Calculated properties

compound & space group & system & theory & remark & result \\
\hline
FeMnBi₂O₆ & #123 & at 16 GPa & DFT (PBE) & - & volume change -8.145 % \\
SnRb₄O₄ & #2 & - & SCAN & doubtful & hole effective mass mh* harmonically averaged over directions 3.362 m0 \\
NbP & P-6m2 & - & revPBE & - & density of states within about 0.2 eV of the Fermi energy 0.264 states/eV per atom; average vF 3.058 10⁵ m/s; total energy with respect to the I41md structure 8.84 meV per atom \\
TaNb2P3 & P-6m2 & - & DFT (PBE) & - & density of states within about 0.2 eV of the Fermi energy 0.203 states/eV per atom \\
W3Re & P2/m & -1% biaxial strain in the (001) plane & PET-MAD-S 1.6 (machine-learned potential) & - & E_strain 4.186 meV per atom; average in-plane stress (tensile positive) -4.326 GPa \\
Mg2Zn2S3Se & P1 & P1 order with 67% unlike pairs & DFT (r2SCAN) & - & ΔHf -1.26 eV per atom \\
InBiSTe₂ & - & nanosheet & HSE06@PBE & doubtful & E_vac − E_CBM 4.77 eV \\
HfZrBa₂O₆ & #225 & - & DFT (PBE) & - & computed bandgap 3.36 eV \\